Simulation summary

crystal & symmetry & case & theory & remark & result \\
\hline
gallium sesquisulfide (Ga$_{2}$S$_{3}$) & Cm & - & r2SCAN + spin-orbit coupling & - & intrinsic conductivity per unit relaxation time (σ/τ) at T = 900 K 4.2e-05 ×10¹⁸ per Ω m s \\
CaLaIrCu & Amm2 & - & r²SCAN & - & V$_{zz}$(Ir) -17.2 ×10²¹ V/m²; (V$_{xx}$ − V$_{yy}$)/V$_{zz}$ at the Ir site 0.92; magnitude of C$_{Q}$(Ir) 340 MHz; highest NQR transition frequency for Ir 193 MHz \\
BaNaBO$_{3}$ & C2/m & at 300 K & r²SCAN & - & phonon thermal conductivity (κ$_{ph}$) 2.0 W/m-K; lattice contribution to the thermal conductivity with 100 nm grains 1.7 W/m-K; phonon thermal diffusivity D$_{ph}$ 0.88 mm²/s; heat-capacity-weighted anharmonic phonon linewidth as a percentage of frequency 3.7 \\
VBiCa$_{2}$O$_{6}$ & Cmc2$_{1}$ & $\mathrm{Si_{V}}$ defect, in the growth that favours it most & r2SCAN with HSE06 band edges & further charges may be stable & midgap formation energy -0.16 eV \\
Co2Pd5Pt5 & C2/m & - & r2SCAN + spin-orbit coupling & - & m$_{orb}$(Co) for M ∥ [1 0 0.45] 0.064 Bohr magnetons \\
TiHfBa$_{2}$O$_{6}$ & P4mm & $\mathrm{Nb_{Ti}}$ defect & r2SCAN with HSE06 band edges & further charges may be stable & charge-state transition level (0/+) under the CBM 0.45 eV \\
orthorhombic germanium monoselenide & - & - & HSE06 + spin-orbit coupling & - & n$_{i}$(600 K) 2.3e+14 cm^-3 \\
V$_{2}$PaErO$_{8}$ & I$\bar{4}$ & - & r²SCAN & 4f levels left out & formation enthalpy with spin-orbit coupling -3.296 eV/atom \\
Ga$_{2}$InN$_{3}$ & Cc & - & r²SCAN & - & powder SHG coefficient 2.96 pm/V; maximum SHG coefficient d for parallel pump and harmonic polarizations 4.61 pm/V; Miller δ 0.019 pm/V \\
Fe$_{3}$V$_{2}$Ta & P4/mmm & - & r2SCAN + spin-orbit coupling & - & Ta orbital magnetic moment (spin quantization axis along a) 0.005 Bohr magnetons \\
FeCr$_{3}$V$_{4}$ & P4/mmm & - & r2SCAN + spin-orbit coupling & - & magnetocrystalline anisotropy constant 0.061 MJ/m³; MCA energy 0.0048 meV per magnetic atom \\
CdCu$_{2}$GeSe$_{3}$S & Cm & - & r²SCAN & - & root-mean-square displacement of germanium atoms along a at 298 K 0.095 Å; b-axis RMS displacement of Ge at 298 K 0.094 Å; Ge c-axis RMS displacement at 298 K 0.092 Å; root-mean-square displacement of selenium atoms along a at 298 K 0.106 Å; b-axis RMS displacement of Se at 298 K 0.101 Å; Se c-axis RMS displacement at 298 K 0.106 Å \\